When the (100) surface of Sr2Ir4InSb3 in P-4m2 (ending in SrIr2InSb over SrIr2Sb2) is calculated with r2SCAN meta-GGA, the work function is 3.82 eV. We ran r2SCAN meta-GGA on the (001) surface of Mg5Rh4Au in P4/mmm (ending in half a plane of Au over Mg) and found that its tensile surface stress averaged over directions is 1.2 N/m. We ran HSE06 hybrid DFT on the v_In–Mg_In pair in bixbyite In₂O₃ in Ia3̄ (remark: Mg_In–v_In(+2) can rearrange into a lower defect; the host may rearrange around Mg_In–v_In(+2); the host may rearrange around Mg_In–v_In(+1)) and found that its transition level above valence band (+2/+1) is 0.48 eV and its transition level below conduction band (+2/+1) is 2.13 eV. When orthorhombic ordered Sr₀.₅Ca₀.₅TiO₃(210) surface in Pmc2₁ (terminated by O over O and O, from the bulk band edges) is calculated with r2SCAN meta-GGA, the electron affinity is 4.01 eV. When C_O in monoclinic Lu₂O₂(O₂) in C2/m (Wyckoff position 4i (0.4, 0, 0.55), chemical potentials set by the decomposition products) is calculated with r²SCAN with HSE06 band edges, the formation energy with Fermi level at valence band top (charge +2) is 4.98 eV, the formation energy with Fermi level at valence band top (charge +1) is 6.60 eV, the formation energy with Fermi level at valence band top (charge -1) is 9.34 eV and the formation energy with Fermi level at valence band top (charge -2) is 12.53 eV. When the (111) surface of Ni2NbSn in Fm-3m (ending in half a plane of Sn over Ni) is calculated with r2SCAN meta-GGA, the work function is 4.82 eV. We ran r2SCAN meta-GGA on a dilute Ni solute in Cu in Fm-3m (remark: it replaces Cu) and found that its heat of solution from its element is 0.06 eV, its heat of solution at saturation is 0.06 eV and its change of volume is -1.3 Å³ per solute atom. We ran r2SCAN meta-GGA on electron self-trapping in orthorhombic RbLiHfS₃ in Cmcm (remark: no self-trapped carrier was found) and found that its trapping energy is 0.00 eV. When Sc_Y in monoclinic Rb₂YScTe₄ in P2/m (in the growth limit that most favours this defect) is calculated with r²SCAN+rVV10 with HSE06 band edges, the formation energy with Fermi level at valence band top (charge 0) is -0.04 eV. When monoclinic SrMo₃O₆(PO₄)₂(001) surface in P2₁/m (terminated by O over O and O) is calculated with r²SCAN+U, the outer atoms move out from slab middle (O) is 0.05 Å. We ran r2SCAN meta-GGA on rhombohedral La₂MgNiO₆ in R3̄ and found that its volume is 11.4 Å³ per atom. We ran HSE06 hybrid DFT on the (001) surface of scheelite-type BaMoO4 in I41/a (ending in 2 O over BaMo, from the bulk band edges) and found that its ionization potential is 8.04 eV. We ran r2SCAN meta-GGA on electron self-trapping in trigonal Mg₂CdO₃ in P3̄m1 (remark: no self-trapped carrier was found) and found that its trapping energy is 0.00 eV. We ran r²SCAN+rVV10 with HSE06 band edges on v_Cl in cubic Ca₃AsCl₃ in Pm3̄m and found that its transition level above valence band (+1/0) is 1.57 eV and its transition level below conduction band (+1/0) is 1.16 eV. When ω-Hf(101̄1) surface (terminated by Hf over Hf and Hf) is calculated with r2SCAN meta-GGA, the outer atoms move out from slab middle (Hf) is -0.01 Å. We ran r2SCAN meta-GGA on cubic Sr₂₁In₈Pb₇(111) surface in Fm3̄m (terminated by In over 3 Sr) and found that its work function is 3.18 eV. We ran r2SCAN meta-GGA on a chemically disordered alloy of Sc₀.₂₅Zr₀.₇₅Ni₂Sn in Fm3̄m and found that its energy of formation is -0.51 eV per atom. We ran r²SCAN with HSE06 band edges on Hᵢ in cubic BaZn₃Sn₄O₁₂ in Im3̄ (in the growth limit that most favours this defect) and found that its formation energy with Fermi level in mid gap is -0.42 eV. When the (101) surface of MgZnSe2 in I-42d (ending in half a plane of Se over Mg, from the bulk band edges) is calculated with HSE06 hybrid DFT, the electron affinity is 3.55 eV. We ran r²SCAN+rVV10 with HSE06 band edges on S_Cd in tetragonal ordered CdTe₀.₂S₀.₈ in I4̄m2 (4e site at (0, 0, 0.19), most favorable growth conditions for the defect) and found that its formation energy with Fermi level at valence band top (charge +2) is 2.31 eV, its formation energy with Fermi level at valence band top (charge +1) is 2.06 eV, its formation energy with Fermi level at valence band top (charge 0) is 2.10 eV, its formation energy with Fermi level at valence band top (charge -1) is 3.48 eV and its formation energy with Fermi level at valence band top (charge -2) is 4.61 eV. When v_Si⁰ in trigonal LaAlSi₂ in P3̄m1 (2d position, fractional coordinates 1/3, 2/3, 0.01, silicon-rich environment) is calculated with r2SCAN meta-GGA, the unrelaxed formation energy is 0.63 eV. When trigonal BiGaTeO₆(112̄0) surface in P312 (terminated by a half layer of O over a half layer of O and O) is calculated with r2SCAN meta-GGA, the surface energy is 1.17 J/m². When monoclinic Ba₂GeTe₂S₂(001) surface in P2₁/m (terminated by Ba over Te and 2 S) is calculated with r²SCAN+rVV10, the outer atoms move out from slab middle (Ba) is -0.36 Å. When trigonal WSeS(0001) surface in P3̄m1 (terminated by S over W, from the bulk band edges) is calculated with r²SCAN+rVV10, the electron affinity is 4.42 eV.